First-principles data

- amorphous InGaZnO4, O atom (bonded to 1 In and 2 Zn; to 1 In, 1 Ga and 2 Zn without the defect; 3.49 Å from the defect) at interstitial H (charge +1; as a hydroxyl; nearest metals Ga at 2.4 Å, Zn at 2.6 Å, Ga at 2.6 Å, Ga at 3.1 Å and Zn at 3.1 Å): r²SCAN (remark: not checked against measurements; a learned potential made the glass; without the cell's charged background, about 0.2 eV higher per unit of positive charge; with the core hole its sign may differ) O 1s binding energy shift in the initial-state approximation, relative to the O mean in the pristine film -0.24 eV, O 1s binding energy shift without final-state effects, relative to the same atom in the absence of the defect -0.15 eV
- amorphous Ga-Zn oxide (Ga:Zn = 1:2), O atom (bonded to 1 Ga and 2 Zn; 2.95 Å from the defect) at an O vacancy holding two H (charge +2; as one H on metal and a hydroxyl; the missing O was bonded to 2 Ga and 1 Zn; nearest metals Ga at 1.8 Å, Ga at 1.9 Å, Zn at 2.3 Å, Zn at 2.7 Å and Zn at 3.6 Å): r²SCAN (remark: not checked against measurements; a learned potential made the glass; without the cell's charged background, about 0.2 eV higher per unit of positive charge; with the core hole its sign may differ) O 1s binding energy shift in the initial-state approximation, relative to the O mean in the pristine film -0.32 eV, O 1s binding energy shift without final-state effects, relative to the same atom in the absence of the defect 0.21 eV
- amorphous In-Ga-Zn oxide (In:Ga:Zn = 3:1:2), O atom (bonded to 2 In and 2 Zn; 3.85 Å from the defect) at interstitial H (charge -1; as H on metal; nearest metals In at 1.8 Å, In at 2.0 Å, In at 2.8 Å, In at 3.0 Å and In at 3.4 Å): r²SCAN (remark: not checked against measurements; a learned potential made the glass; usually not the lowest form at this charge; includes a lasting rearrangement of the glass; without the cell's charged background, about 0.2 eV higher per unit of positive charge; with the core hole its sign may differ) O 1s binding energy shift in the initial-state approximation, relative to the O mean in the pristine film 0.04 eV, O 1s binding energy shift without final-state effects, relative to the same atom in the absence of the defect 0.16 eV
- a-InGaZnO (In:Ga:Zn = 3:1:1), O atom (bonded to 1 In, 1 Ga and 2 Zn; 3.15 Å from the defect) at interstitial H (charge -1; as H on metal; nearest metals In at 1.9 Å, In at 2.1 Å, In at 2.9 Å, In at 3.2 Å and In at 3.7 Å): r²SCAN (remark: not checked against measurements; a learned potential made the glass; usually not the lowest form at this charge; includes a lasting rearrangement of the glass; without the cell's charged background, about 0.2 eV higher per unit of positive charge; with the core hole its sign may differ) O 1s binding energy shift in the initial-state approximation, relative to the O mean in the pristine film -0.42 eV, O 1s binding energy shift without final-state effects, relative to the same atom in the absence of the defect -0.20 eV
- amorphous In-Zn oxide (In:Zn = 1:3), O atom (bonded to 4 Zn; 3.06 Å from the defect) at an O vacancy (charge +2; the missing O was bonded to 2 In and 1 Zn; nearest metals In at 2.3 Å, Zn at 2.3 Å, In at 2.7 Å, Zn at 2.8 Å and Zn at 2.9 Å): r²SCAN (remark: not checked against measurements; a learned potential made the glass; without the cell's charged background, about 0.2 eV higher per unit of positive charge; with the core hole its sign may differ) O 1s binding energy shift in the initial-state approximation, relative to the O mean in the pristine film 0.36 eV, O 1s binding energy shift without final-state effects, relative to the same atom in the absence of the defect 0.25 eV
- amorphous In-Ga-Zn oxide (In:Ga:Zn = 2:2:1), O atom (bonded to 1 In, 2 Ga and 1 Zn; 3.49 Å from the defect) at interstitial H (charge -1; as a hydroxyl; nearest metals In at 2.5 Å, In at 2.7 Å, Ga at 2.8 Å, In at 2.8 Å and In at 2.9 Å): r²SCAN (remark: not checked against measurements; a learned potential made the glass; metals trap two of the electrons, and in HSE06 such forms are almost never as stable as charge +1; without the cell's charged background, about 0.2 eV higher per unit of positive charge; with the core hole its sign may differ) O 1s binding energy shift in the initial-state approximation, relative to the O mean in the pristine film -0.26 eV, O 1s binding energy shift without final-state effects, relative to the same atom in the absence of the defect -0.18 eV
- amorphous In-Zn oxide (In:Zn = 1:1), O atom (bonded to 2 In and 1 Zn; to 3 In without the defect; 1.48 Å from the defect) at interstitial H (charge -1; as a hydroxyl; nearest metals Zn at 2.5 Å, In at 2.6 Å, In at 2.7 Å, Zn at 2.8 Å and In at 2.8 Å): r²SCAN (remark: not checked against measurements; a learned potential made the glass; it may ionize in a larger cell; metals trap two of the electrons, and in HSE06 such forms are almost never as stable as charge +1; includes a lasting rearrangement of the glass; without the cell's charged background, about 0.2 eV higher per unit of positive charge; with the core hole its sign may differ) O 1s binding energy shift in the initial-state approximation, relative to the O mean in the pristine film -0.13 eV, O 1s binding energy shift without final-state effects, relative to the same atom in the absence of the defect -0.08 eV
- a-InGaZnO (In:Ga:Zn = 4:2:3), O atom (bonded to 2 In and 2 Ga; 3.22 Å from the defect) at an O vacancy (charge 0; the missing O was bonded to 2 In and 1 Ga; nearest metals Ga at 1.4 Å, In at 1.8 Å, In at 2.3 Å, Zn at 2.7 Å and Zn at 3.4 Å): r²SCAN (remark: not checked against measurements; a learned potential made the glass; with the core hole its sign may differ) O 1s binding energy shift in the initial-state approximation, relative to the O mean in the pristine film 0.34 eV, O 1s binding energy shift without final-state effects, relative to the same atom in the absence of the defect -0.26 eV
- a-InGaZnO (In:Ga:Zn = 2:1:1), O atom (bonded to 2 Ga and 2 Zn; 2.71 Å from the defect) at an O vacancy holding one H (charge -1; as H on metal; the missing O was bonded to 1 In and 2 Ga; nearest metals Ga at 1.9 Å, In at 2.0 Å, Ga at 2.7 Å, Zn at 3.1 Å and Zn at 3.3 Å): r²SCAN (remark: not checked against measurements; a learned potential made the glass; it may ionize in a larger cell; metals trap two of the electrons, and in HSE06 such forms are almost never as stable as charge +1; without the cell's charged background, about 0.2 eV higher per unit of positive charge; with the core hole its sign may differ) O 1s binding energy shift in the initial-state approximation, relative to the O mean in the pristine film 0.66 eV, O 1s binding energy shift without final-state effects, relative to the same atom in the absence of the defect 0.18 eV
- a-InGaZnO (In:Ga:Zn = 1:1:2), O atom (bonded to 1 Ga and 3 Zn; 2.88 Å from the defect) at an O vacancy holding one H (charge -1; as H on metal; the missing O was bonded to 1 In and 2 Zn; nearest metals Zn at 1.9 Å, Zn at 2.3 Å, Zn at 2.9 Å, In at 2.9 Å and Zn at 3.3 Å): r²SCAN (remark: not checked against measurements; a learned potential made the glass; it may ionize in a larger cell; metals trap two of the electrons, and in HSE06 such forms are almost never as stable as charge +1; includes a lasting rearrangement of the glass; without the cell's charged background, about 0.2 eV higher per unit of positive charge; with the core hole its sign may differ) O 1s binding energy shift in the initial-state approximation, relative to the O mean in the pristine film -0.14 eV, O 1s binding energy shift without final-state effects, relative to the same atom in the absence of the defect 0.03 eV
- a-InGaZnO (In:Ga:Zn = 1:3:6), O atom (bonded to 1 Ga and 2 Zn; 3.00 Å from the defect) at interstitial H (charge +1; as a hydroxyl; nearest metals Ga at 2.4 Å, Zn at 2.4 Å, Ga at 2.6 Å, In at 2.9 Å and Ga at 3.1 Å): r²SCAN (remark: not checked against measurements; a learned potential made the glass; without the cell's charged background, about 0.2 eV higher per unit of positive charge; with the core hole its sign may differ) O 1s binding energy shift in the initial-state approximation, relative to the O mean in the pristine film -0.08 eV, O 1s binding energy shift without final-state effects, relative to the same atom in the absence of the defect 0.14 eV
- amorphous In-Ga-Zn oxide (In:Ga:Zn = 2:1:2), O atom (bonded to 1 In, 1 Ga and 2 Zn; 3.85 Å from the defect) at interstitial H (charge -1; as a hydroxyl; nearest metals Zn at 2.4 Å, Zn at 2.4 Å, Zn at 2.6 Å, In at 2.9 Å and In at 3.0 Å): r²SCAN (remark: not checked against measurements; a learned potential made the glass; it may ionize in a larger cell; metals trap two of the electrons, and in HSE06 such forms are almost never as stable as charge +1; includes a lasting rearrangement of the glass; without the cell's charged background, about 0.2 eV higher per unit of positive charge; with the core hole its sign may differ) O 1s binding energy shift in the initial-state approximation, relative to the O mean in the pristine film 0.22 eV, O 1s binding energy shift without final-state effects, relative to the same atom in the absence of the defect 0.01 eV
- amorphous gallium zinc oxide with an atomic Ga:Zn ratio of 2:1, O vacancy (charge +2): r²SCAN (remark: not checked against measurements; a learned potential made the glass; without the cell's charged background, about 0.2 eV higher per unit of positive charge; with the core hole its sign may differ; some sites include a lasting rearrangement of the glass) initial-state O 1s BE shift (avg. over O within 4 Å of the defect vs. same atoms without it, avg. of 6 sites) 0.24 eV, ΔBE(O 1s) (initial state, with defect minus without for the same atoms, mean over O at r ≤ 4 Å from the defect, min over 6 sites) 0.08 eV, initial-state O 1s ⟨EB(with defect) − EB(without defect)⟩ over the same O atoms within 4 Å of the defect (maximum of 6 sites) 0.44 eV
- a-InGaZnO (In:Ga:Zn = 2:3:1), O atom (bonded to 3 Ga; 3.73 Å from the defect) at an O vacancy holding one H (charge +1; as H on metal; the missing O was bonded to 1 In and 2 Ga; nearest metals Ga at 2.0 Å, In at 2.0 Å, Ga at 2.4 Å, Ga at 3.5 Å and Zn at 3.5 Å): r²SCAN (remark: not checked against measurements; a learned potential made the glass; without the cell's charged background, about 0.2 eV higher per unit of positive charge; with the core hole its sign may differ) O 1s binding energy shift in the initial-state approximation, relative to the O mean in the pristine film -0.81 eV, O 1s binding energy shift without final-state effects, relative to the same atom in the absence of the defect 0.02 eV
- amorphous gallium zinc oxide with an atomic Ga:Zn ratio of 1:5, O atom (bonded to 5 Zn; 3.12 Å from the defect) at interstitial H (charge +1; as a hydroxyl; nearest metals Zn at 2.4 Å, Zn at 2.5 Å, Zn at 2.5 Å, Zn at 2.6 Å and Zn at 2.6 Å): r²SCAN (remark: not checked against measurements; a learned potential made the glass; without the cell's charged background, about 0.2 eV higher per unit of positive charge; with the core hole its sign may differ) O 1s binding energy shift in the initial-state approximation, relative to the O mean in the pristine film -0.11 eV, O 1s binding energy shift without final-state effects, relative to the same atom in the absence of the defect 0.07 eV
- amorphous In-Ga oxide (In:Ga = 1:2), O atom (bonded to 2 In and 1 Ga; 3.49 Å from the defect) at an O vacancy holding one H (charge +1; as H on metal; the missing O was bonded to 1 In and 2 Ga; nearest metals Ga at 1.9 Å, Ga at 2.0 Å, In at 2.3 Å, In at 3.3 Å and Ga at 3.5 Å): r²SCAN (remark: not checked against measurements; a learned potential made the glass; without the cell's charged background, about 0.2 eV higher per unit of positive charge; with the core hole its sign may differ) O 1s binding energy shift in the initial-state approximation, relative to the O mean in the pristine film -0.66 eV, O 1s binding energy shift without final-state effects, relative to the same atom in the absence of the defect 0.16 eV
- amorphous In-Ga-Zn oxide (In:Ga:Zn = 1:3:2), O atom (bonded to 1 Ga and 2 Zn; 3.01 Å from the defect) at an O vacancy holding one H (charge -1; as H on metal; the missing O was bonded to 1 In, 1 Ga and 1 Zn; nearest metals Zn at 1.8 Å, In at 2.3 Å, Ga at 2.8 Å, Zn at 3.2 Å and Ga at 3.5 Å): r²SCAN (remark: not checked against measurements; a learned potential made the glass; metals trap two of the electrons, and in HSE06 such forms are almost never as stable as charge +1; includes a lasting rearrangement of the glass; without the cell's charged background, about 0.2 eV higher per unit of positive charge; with the core hole its sign may differ) O 1s binding energy shift in the initial-state approximation, relative to the O mean in the pristine film -0.38 eV, O 1s binding energy shift without final-state effects, relative to the same atom in the absence of the defect 0.13 eV
- a-InGaZnO (In:Ga:Zn = 5:1:3), O atom (bonded to 3 In and 1 Zn; 3.21 Å from the defect) at an O vacancy holding one H (charge +1; as H on metal; the missing O was bonded to 2 In and 1 Zn; nearest metals In at 2.1 Å, In at 2.1 Å, Zn at 2.2 Å, In at 3.2 Å and Zn at 3.2 Å): r²SCAN (remark: not checked against measurements; a learned potential made the glass; without the cell's charged background, about 0.2 eV higher per unit of positive charge; with the core hole its sign may differ) O 1s binding energy shift in the initial-state approximation, relative to the O mean in the pristine film -0.07 eV, O 1s binding energy shift without final-state effects, relative to the same atom in the absence of the defect 0.06 eV
- amorphous In-Ga oxide (In:Ga = 1:1), O atom (bonded to 1 In and 2 Ga; 3.63 Å from the defect) at interstitial H (charge -1; as a hydroxyl; nearest metals In at 2.7 Å, In at 2.7 Å, Ga at 2.9 Å, In at 3.0 Å and In at 3.0 Å): r²SCAN (remark: not checked against measurements; a learned potential made the glass; metals trap two of the electrons, and in HSE06 such forms are almost never as stable as charge +1; without the cell's charged background, about 0.2 eV higher per unit of positive charge; with the core hole its sign may differ) O 1s binding energy shift in the initial-state approximation, relative to the O mean in the pristine film 0.06 eV, O 1s binding energy shift without final-state effects, relative to the same atom in the absence of the defect 0.12 eV
- a-InGaZnO (In:Ga:Zn = 1:1:4), O atom (bonded to 1 In, 1 Ga and 1 Zn; 2.76 Å from the defect) at interstitial H (charge -1; as a hydroxyl; nearest metals In at 2.4 Å, Zn at 2.5 Å, In at 2.6 Å, Zn at 2.6 Å and Ga at 3.5 Å): r²SCAN (remark: not checked against measurements; a learned potential made the glass; it may ionize in a larger cell; metals trap two of the electrons, and in HSE06 such forms are almost never as stable as charge +1; without the cell's charged background, about 0.2 eV higher per unit of positive charge; with the core hole its sign may differ) O 1s binding energy shift in the initial-state approximation, relative to the O mean in the pristine film 0.05 eV, O 1s binding energy shift without final-state effects, relative to the same atom in the absence of the defect 0.01 eV
- a-InGaZnO (In:Ga:Zn = 10:1:1), O atom (bonded to 4 In; 2.82 Å from the defect) at interstitial H (charge +1; as a hydroxyl; nearest metals Zn at 2.4 Å, In at 2.6 Å, Ga at 2.6 Å, In at 2.7 Å and In at 2.8 Å): r²SCAN (remark: not checked against measurements; a learned potential made the glass; without the cell's charged background, about 0.2 eV higher per unit of positive charge; with the core hole its sign may differ) O 1s binding energy shift in the initial-state approximation, relative to the O mean in the pristine film 0.30 eV, O 1s binding energy shift without final-state effects, relative to the same atom in the absence of the defect 0.04 eV
- amorphous In-Ga oxide (In:Ga = 3:1), O atom (bonded to 2 In and 2 Ga; 3.73 Å from the defect) at interstitial H (charge +1; as a hydroxyl; nearest metals Ga at 2.4 Å, In at 2.5 Å, Ga at 2.5 Å, In at 2.6 Å and In at 3.3 Å): r²SCAN (remark: not checked against measurements; a learned potential made the glass; without the cell's charged background, about 0.2 eV higher per unit of positive charge; with the core hole its sign may differ) O 1s binding energy shift in the initial-state approximation, relative to the O mean in the pristine film 0.12 eV, O 1s binding energy shift without final-state effects, relative to the same atom in the absence of the defect 0.10 eV
- a-InGaZnO (In:Ga:Zn = 1:4:1), O atom (bonded to 2 Ga and 1 Zn; 3.81 Å from the defect) at interstitial H (charge -1; as H on metal; nearest metals Ga at 1.5 Å, Zn at 1.7 Å, Ga at 2.9 Å, Ga at 3.3 Å and Ga at 3.4 Å): r²SCAN (remark: not checked against measurements; a learned potential made the glass; usually not the lowest form at this charge; without the cell's charged background, about 0.2 eV higher per unit of positive charge; with the core hole its sign may differ) O 1s binding energy shift in the initial-state approximation, relative to the O mean in the pristine film -0.01 eV, O 1s binding energy shift without final-state effects, relative to the same atom in the absence of the defect 0.02 eV
- amorphous indium zinc oxide with an atomic In:Zn ratio of 5:1, O atom (bonded to 3 In and 1 Zn; 2.64 Å from the defect) at an O vacancy holding one H (charge +1; as H on metal; the missing O was bonded to 4 In and 1 Zn; nearest metals Zn at 1.9 Å, In at 2.4 Å, In at 2.6 Å, In at 2.8 Å and In at 2.8 Å): r²SCAN (remark: not checked against measurements; a learned potential made the glass; without the cell's charged background, about 0.2 eV higher per unit of positive charge; with the core hole its sign may differ) O 1s binding energy shift in the initial-state approximation, relative to the O mean in the pristine film 0.68 eV, O 1s binding energy shift without final-state effects, relative to the same atom in the absence of the defect 0.32 eV
- a-InGaZnO (In:Ga:Zn = 5:1:6), O atom (bonded to 3 In and 1 Zn; 3.18 Å from the defect) at interstitial H (charge -1; as a hydroxyl; nearest metals Zn at 2.3 Å, Zn at 2.4 Å, Zn at 2.8 Å, Zn at 2.8 Å and In at 2.8 Å): r²SCAN (remark: not checked against measurements; a learned potential made the glass; it may ionize in a larger cell; metals trap two of the electrons, and in HSE06 such forms are almost never as stable as charge +1; includes a lasting rearrangement of the glass; without the cell's charged background, about 0.2 eV higher per unit of positive charge; with the core hole its sign may differ) O 1s binding energy shift in the initial-state approximation, relative to the O mean in the pristine film 0.33 eV, O 1s binding energy shift without final-state effects, relative to the same atom in the absence of the defect -0.05 eV
- a-InGaZnO (In:Ga:Zn = 3:2:1), O atom (bonded to 1 In, 1 Ga and 1 Zn; 3.95 Å from the defect) at interstitial H (charge +1; as a hydroxyl; nearest metals Ga at 2.4 Å, Ga at 2.7 Å, In at 2.8 Å, Ga at 3.1 Å and Ga at 3.4 Å): r²SCAN (remark: not checked against measurements; a learned potential made the glass; without the cell's charged background, about 0.2 eV higher per unit of positive charge; with the core hole its sign may differ) O 1s binding energy shift in the initial-state approximation, relative to the O mean in the pristine film -0.66 eV, O 1s binding energy shift without final-state effects, relative to the same atom in the absence of the defect 0.08 eV
- a-InGaZnO (In:Ga:Zn = 1:2:1), O atom (bonded to 2 In and 1 Ga; 3.19 Å from the defect) at an O vacancy (charge 0; the missing O was bonded to 1 In and 2 Ga; nearest metals In at 1.6 Å, Ga at 1.7 Å, Ga at 2.1 Å, Ga at 3.5 Å and Ga at 3.7 Å): r²SCAN (remark: not checked against measurements; a learned potential made the glass; with the core hole its sign may differ) O 1s binding energy shift in the initial-state approximation, relative to the O mean in the pristine film -0.32 eV, O 1s binding energy shift without final-state effects, relative to the same atom in the absence of the defect -0.20 eV